Compound	Space group	System	Method	Remark	CBM depth below vacuum [eV]	experiment
monoclinic wolframite scandium niobate(001) surface	-	10.1 Å thick	GGA-PBEsol	-	3.71	-
CdBe4S3Se2(11-20) surface	R3m	7.2 Å thick	r2SCAN meta-GGA	-	3.12	-
Hf3ZrS8	P2/m	ultrathin sheet, 2-layer	PBE+D3(BJ)	-	5.27	-
Mg3Zn2O5(100) surface	C2/m	13.0 Å thick	GGA-PBEsol	-	3.97	-
SnGeSe2	Pmc21	ultrathin sheet, 2-layer	GGA-PBEsol	doubtful	4.07	-
Ba2LaSbO6(010) surface	C2/m	12.1 Å thick	rev-vdW-DF2	-	3.34	-
boron phosphide (BP)	P63/mmc	ultrathin sheet, 1-layer-thick film	DFT-LDA	-	4.46	-
zinc-blende gallium phosphide(110) surface	-	7.8 Å thick	HSE06@PBE	-	3.86	electron affinity = 3.45 eV (single crystal, (110) face, cleaved surface, approximate preliminary value, photoemission)
MgZnSe2(11-20) surface	P3m1	4.1 Å thick	AM05	-	3.11	-
rutile (titanium dioxide)	-	(100) face, 11.5 Å thick	RPBE	-	5.36	TiO2 (rutile, P42/mnm): electron affinity = 4 eV (single crystal, vacuum-reduced n-type, derived using Au work function 4.9 eV, Au Schottky barrier height)
altaite (lead telluride)	-	(001) face, 12.9 Å thick	GGA-PBE	-	3.62	PbTe (cubic, Fm-3m): electron affinity = 4.6 eV (298 K)
Sb2SeTe2	R3m	sheet, 1 layer	r²SCAN+D4	doubtful	4.57	-